Simulation summary

* V6AlGa in Pm-3, 1 + 1 superlattice: HSE06 D(E) averaged from about 0.4 eV below to about 0.4 eV above EF 0.678 states/eV per atom, electron spin polarization in an energy window around EF -46.71 %, highest spin magnetic moment among all atomic sites 0.548 Bohr magnetons